[scalar-relativistic CCSD(T)] nitrogen–mercury neutral-atom pair in isolation, lowest electronic state found, relative to the separated-atom limit (remark: not checked against measurements): interaction energy (1.8 Å apart) = 1.888 eV, interaction energy (2 Å apart) = 0.866 eV, interaction energy (2.2 Å apart) = 0.467 eV, interaction energy (2.4 Å apart) = 0.272 eV
[scalar-relativistic r2SCAN] sodium–potassium neutral-atom pair in isolation, lowest electronic state found, relative to the separated-atom limit (remark: not checked against measurements): interaction energy (2.6 Å apart) = 0.094 eV, interaction energy (2.8 Å apart) = -0.156 eV
[scalar-relativistic ωB97M-V] an isolated pair of neutral H and Mg atoms, lowest electronic state found, relative to the separate atoms (remark: not checked against measurements): interaction energy (0.25 Å apart) = 199.7 eV, interaction energy (0.3 Å apart) = 135.0 eV, interaction energy (0.35 Å apart) = 96.05 eV, interaction energy (0.4 Å apart) = 71.43 eV, interaction energy (0.45 Å apart) = 55.15 eV, interaction energy (0.5 Å apart) = 43.84 eV
[scalar-relativistic MP2] vanadium–gold neutral-atom pair in isolation, lowest electronic state found, relative to the separated-atom limit (remark: not checked against measurements): interaction energy (0.8 Å apart) = 418.6 eV, interaction energy (0.9 Å apart) = 250.5 eV, interaction energy (1 Å apart) = 153.5 eV, interaction energy (1.1 Å apart) = 95.12 eV, interaction energy (1.2 Å apart) = 59.18 eV, interaction energy (1.3 Å apart) = 36.77 eV
[scalar-relativistic MP2] silicon–cesium neutral-atom pair in isolation, lowest electronic state found, relative to the separated-atom limit (remark: not checked against measurements): interaction energy (0.7 Å apart) = 520.2 eV, interaction energy (0.8 Å apart) = 328.8 eV, interaction energy (0.9 Å apart) = 219.0 eV, interaction energy (1 Å apart) = 152.3 eV, interaction energy (1.1 Å apart) = 108.2 eV, interaction energy (1.2 Å apart) = 76.74 eV
[scalar-relativistic ωB97M-V] an isolated pair of neutral Ga and Re atoms, lowest electronic state found, relative to the separate atoms (remark: not checked against measurements; lacks spin-orbit coupling, which matters here): interaction energy (1 Å apart) = 172.3 eV, interaction energy (1.1 Å apart) = 108.9 eV, interaction energy (1.2 Å apart) = 69.97 eV, interaction energy (1.3 Å apart) = 45.46 eV, interaction energy (1.4 Å apart) = 29.57 eV, interaction energy (1.5 Å apart) = 18.82 eV
[scalar-relativistic ωB97M-V] phosphorus–rhenium neutral-atom pair in isolation, lowest electronic state found, relative to the separated-atom limit (remark: not checked against measurements): interaction energy (0.25 Å apart) = 10424.4 eV, interaction energy (0.3 Å apart) = 6644.9 eV, interaction energy (0.35 Å apart) = 4450.8 eV, interaction energy (0.4 Å apart) = 3092.0 eV, interaction energy (0.45 Å apart) = 2189.8 eV, interaction energy (0.5 Å apart) = 1574.6 eV
[scalar-relativistic r2SCAN] cobalt–xenon neutral-atom pair in isolation, lowest electronic state found, relative to the separated-atom limit (remark: not checked against measurements; r2SCAN's free Co atom has a configuration that isn't the lowest in CCSD(T)): interaction energy (1 Å apart) = 158.2 eV, interaction energy (1.1 Å apart) = 99.77 eV, interaction energy (1.2 Å apart) = 65.15 eV, interaction energy (1.3 Å apart) = 42.58 eV, interaction energy (1.4 Å apart) = 27.81 eV, interaction energy (1.5 Å apart) = 18.07 eV
[scalar-relativistic MP2] carbon–mercury neutral-atom pair in isolation, lowest electronic state found, relative to the separated-atom limit (remark: not checked against measurements): interaction energy (1.8 Å apart) = 0.180 eV, interaction energy (2 Å apart) = -0.308 eV
[scalar-relativistic LDA] tin–mercury neutral-atom pair in isolation, lowest electronic state found, relative to the separated-atom limit (remark: not checked against measurements): interaction energy (2.6 Å apart) = -0.907 eV
[scalar-relativistic ωB97M-V] carbon–cadmium neutral-atom pair in isolation, lowest electronic state found, relative to the separated-atom limit (remark: not checked against measurements): interaction energy (1 Å apart) = 45.16 eV, interaction energy (1.1 Å apart) = 29.01 eV, interaction energy (1.2 Å apart) = 18.68 eV, interaction energy (1.3 Å apart) = 11.89 eV, interaction energy (1.4 Å apart) = 7.369 eV, interaction energy (1.5 Å apart) = 4.340 eV
[scalar-relativistic PBE0] carbon–bromine neutral-atom pair in isolation, lowest electronic state found, relative to the separated-atom limit (remark: not checked against measurements): interaction energy (0.4 Å apart) = 875.0 eV, interaction energy (0.45 Å apart) = 629.2 eV, interaction energy (0.5 Å apart) = 463.3 eV, interaction energy (0.6 Å apart) = 268.0 eV, interaction energy (0.7 Å apart) = 165.3 eV, interaction energy (0.8 Å apart) = 103.6 eV
[scalar-relativistic PBE0] an isolated pair of neutral Nb and In atoms, lowest electronic state found, relative to the separate atoms (remark: not checked against measurements): interaction energy (0.8 Å apart) = 582.0 eV, interaction energy (0.9 Å apart) = 355.2 eV, interaction energy (1 Å apart) = 225.9 eV, interaction energy (1.1 Å apart) = 148.4 eV, interaction energy (1.2 Å apart) = 99.52 eV, interaction energy (1.3 Å apart) = 67.21 eV
[scalar-relativistic CCSD(T)] an isolated pair of neutral Fe and Pd atoms, lowest electronic state found, relative to the separate atoms (remark: not checked against measurements): interaction energy (0.3 Å apart) = 7718.4 eV, interaction energy (0.35 Å apart) = 5185.6 eV, interaction energy (0.4 Å apart) = 3604.1 eV, interaction energy (0.45 Å apart) = 2580.7 eV, interaction energy (0.5 Å apart) = 1900.0 eV, interaction energy (0.6 Å apart) = 1019.0 eV
[scalar-relativistic r2SCAN] bromine–tungsten neutral-atom pair in isolation, lowest electronic state found, relative to the separated-atom limit (remark: not checked against measurements): interaction energy (0.8 Å apart) = 530.2 eV, interaction energy (0.9 Å apart) = 328.0 eV, interaction energy (1 Å apart) = 207.3 eV
[scalar-relativistic ωB97M-V] an isolated pair of neutral B and N atoms, lowest electronic state found, relative to the separate atoms (remark: not checked against measurements): interaction energy (0.6 Å apart) = 66.53 eV, interaction energy (0.7 Å apart) = 35.47 eV, interaction energy (0.8 Å apart) = 16.72 eV, interaction energy (0.9 Å apart) = 5.973 eV, interaction energy (1 Å apart) = 0.074 eV, interaction energy (1.1 Å apart) = -2.821 eV